DFT results

| formula | case | theory | remark | ¹¹⁵In NQCC (C_Q) [MHz] | η (EFG) |
|---|---|---|---|---|---|
| low-density amorphous InGaZnO4 (5.53 g/cm³) | In atom (with a share of the trapped electrons; neighbours O at 2.11, 2.25 and 2.32 Å; nearest metal Ga at 3.12 Å; 3.23 Å from the defect) at interstitial H (charge -1; as a hydroxyl; nearest metals Ga at 2.3 Å, Ga at 2.4 Å, Ga at 3.0 Å, Ga at 3.0 Å and Ga at 3.1 Å) | HSE06 on r2SCAN geometries | such values missed their lab check, which had only other elements; a learned potential made the glass; metals trap two of the electrons, and in HSE06 such forms are almost never as stable as charge +1; includes a lasting rearrangement of the glass | 223 | 0.82 |